First-principles data

We ran r2SCAN+U+rVV10 shifted to the HSE06 gap on NiLaCsBr6 in P312 and found that its n(0) is 1.76, its high-frequency dielectric constant ε∞ is 3.09, its refractive index at 589 nm is 1.80, its zero-frequency electronic birefringence Δn(0) is 0.032, its refractive-index anisotropy at 589 nm is 0.037 and its νd is 26.
We ran r2SCAN shifted to the HSE06 gap + spin-orbit coupling on SnBiAgS3 in P21/m and found that its n(0) is 3.58, its high-frequency dielectric constant ε∞ is 12.8, its refractive index at 589 nm is 4.22, its zero-frequency electronic birefringence Δn(0) is 0.446, its refractive-index anisotropy at 589 nm is 0.889 and its photon energy hν at the 1 per micron onset of direct absorption is 1.32 eV.
We ran r2SCAN shifted to the HSE06 gap on PdRuZr2Sb2 in I-42d and found that its n(0) is 3.98, its high-frequency dielectric constant ε∞ is 15.9, its refractive index at 589 nm is 5.49, its zero-frequency electronic birefringence Δn(0) is 0.022, its refractive-index anisotropy at 589 nm is 0.154 and its photon energy hν at the 1 per micron onset of direct absorption is 1.82 eV.
When PaIn2PbBr8 in P2/m is calculated with r2SCAN+rVV10 shifted to the HSE06 gap, the n(0) is 1.97, the high-frequency dielectric constant ε∞ is 3.87, the refractive index at 589 nm is 2.03, the zero-frequency electronic birefringence Δn(0) is 0.125, the refractive-index anisotropy at 589 nm is 0.144 and the νd is 20.
When BiBa4Te2Br in I4/mmm is calculated with r2SCAN+rVV10 shifted to the HSE06 gap, the n(0) is 2.56, the high-frequency dielectric constant ε∞ is 6.55, the refractive index at 589 nm is 2.74, the zero-frequency electronic birefringence Δn(0) is 0.079, the refractive-index anisotropy at 589 nm is 0.128 and the photon energy hν at the 1 per micron onset of direct absorption is 1.08 eV.
When IrKCl4 in C2/c is calculated with r2SCAN+rVV10 shifted to the HSE06 gap, the n(0) is 1.84, the high-frequency dielectric constant ε∞ is 3.37, the refractive index at 589 nm is 1.89, the zero-frequency electronic birefringence Δn(0) is 0.106, the refractive-index anisotropy at 589 nm is 0.132 and the νd is 21.
We ran r2SCAN+rVV10 shifted to the HSE06 gap on PuTlNa2I6 in R3 and found that its n(0) is 1.94, its high-frequency dielectric constant ε∞ is 3.76, its refractive index at 589 nm is 2.00, its zero-frequency electronic birefringence Δn(0) is 0.004, its refractive-index anisotropy at 589 nm is 0.007 and its photon energy hν at the 1 per micron onset of direct absorption is 2.84 eV.
We ran r2SCAN+rVV10 shifted to the HSE06 gap on PdLiCl4 in P-1 and found that its n(0) is 2.28, its high-frequency dielectric constant ε∞ is 5.18, its refractive index at 589 nm is 3.25, its zero-frequency electronic birefringence Δn(0) is 0.227, its refractive-index anisotropy at 589 nm is 1.891 and its photon energy hν at the 1 per micron onset of direct absorption is 1.96 eV.
We ran r2SCAN+rVV10 shifted to the HSE06 gap on Ac2NdRb3S6 in C2/m and found that its n(0) is 2.09, its high-frequency dielectric constant ε∞ is 4.37, its refractive index at 589 nm is 2.18, its zero-frequency electronic birefringence Δn(0) is 0.091, its refractive-index anisotropy at 589 nm is 0.111 and its νd is 16.
When ordered Rb0.5Na0.5TlCl2 in P2/m is calculated with r2SCAN+rVV10 shifted to the HSE06 gap, the n(0) is 1.83, the high-frequency dielectric constant ε∞ is 3.35, the refractive index at 589 nm is 1.88, the zero-frequency electronic birefringence Δn(0) is 0.019, the refractive-index anisotropy at 589 nm is 0.021 and the νd is 25.
When C20H36N6NiS2 in P-1 is calculated with r2SCAN+rVV10 shifted to the HSE06 gap, the n(0) is 1.74, the high-frequency dielectric constant ε∞ is 3.01, the refractive index at 589 nm is 1.77, the zero-frequency electronic birefringence Δn(0) is 0.259, the refractive-index anisotropy at 589 nm is 0.289 and the νd is 31.
When Cu2ErPrO2S2 in P4mm is calculated with r2SCAN shifted to the HSE06 gap, the n(0) is 2.50, the high-frequency dielectric constant ε∞ is 6.23, the refractive index at 589 nm is 2.64, the zero-frequency electronic birefringence Δn(0) is 0.109, the refractive-index anisotropy at 589 nm is 0.149 and the photon energy hν at the 1 per micron onset of direct absorption is 2.67 eV.